Calculated properties

crystal	case	functional	remark	quadrupole coupling C_Q of ⁶⁷Zn [MHz]
a-InGaZnO₄ at a low density of 4.75 g/cm³	Zn atom (bonded to 4 O; 3.13 Å from the defect) at an O vacancy (charge +2; the missing O was bonded to 2 In and 1 Ga; nearest metals Ga at 1.7 Å, In at 2.5 Å, In at 2.7 Å, Zn at 3.1 Å and In at 3.4 Å)	LAK on r2SCAN geometries	such values missed their lab check; a learned potential made the glass	22.5